DFT results

r2SCAN gives the (111) surface of Nb2OsB2 in P4/mnc a surface energy γ of 3.06 J/m^2.
r2SCAN gives the (10-17) surface of ScHf2NbCo8 in R3m a surface energy γ of 2.46 J/m^2.
r2SCAN gives the (0001) surface of ZrAgZn in P63/mmc a surface energy γ of 1.56 J/m^2.
r2SCAN+rVV10 predicts that the (010) surface plane of magnesium zinc oxide MgZn₃O₄ in Cm, monoclinic has a surface energy γ of 1.43 J/m^2.
r2SCAN predicts that the (100) surface plane of samarium magnesium selenide Sm₂MgSe₄ in Fd-3m, cubic has a surface energy γ of 0.51 J/m^2.
r2SCAN+rVV10 gives the (102) surface of Ag2HgSiTe4 in I-42m a surface energy γ of 0.37 J/m^2.
r2SCAN gives the (201) surface plane of barium strontium magnesium fluoride Ba₃SrMg₄F₁₆ in Cm, monoclinic a surface energy γ of 0.67 J/m^2.
r2SCAN predicts that the (100) surface plane of spinel Al₂ZnSe₄ has a surface energy γ of 0.53 J/m^2.